MgNiO₂ (C2/m) was studied in r2SCAN (remark: not the ground state), where its mean distance from the Ni site to its 6 nearest neighbours equals 2.099 Å.
Within PBEsol, ZrTi₂NiSi₄ (Pm) is found to have a mean distance from the Ni site to its 6 nearest neighbours of 2.478 Å.
Within PBEsol, Li₃Al₂NiO₆ (C2/m) is found to have a mean distance from the Ni site to its 6 nearest neighbours of 1.963 Å.